First-principles data

Task: estimate the r2SCAN meta-GGA result for a neutral Cl vacancy (site 1 of 2) in orthorhombic CsPbCl3 [Pnma] (40-atom cell, from the pure elements) (remark: doubtful).
Answer: defect formation energy 3.57 eV

Task: estimate the r2SCAN meta-GGA result for the rhombohedral BiSnNi(11-20) surface [No. 166] (6.4 Å film).
Answer: average nearest-neighbor distance ⟨dNN⟩ 2.583 Å, film thickness (nucleus to nucleus) 4.745 Å and smallest interatomic separation 2.477 Å

Q: What does HSEsol give for the (010) surface of YHf5N6 [C2/m] (4.8 Å film)?
A: The E_vac − EF is 3.56 eV.

Task: estimate the HSE06 hybrid DFT result for Ti4ZnGa11 [P4mm].
Answer: density of states N(E) averaged over approximately EF ± 0.4 eV 0.233 states/eV per atom, VRH shear modulus G 74.91 GPa, Hill Young's modulus EH 183.6 GPa, elastic modulus C11 218.2 GPa, elastic modulus C12 68.57 GPa and elastic modulus C13 54.70 GPa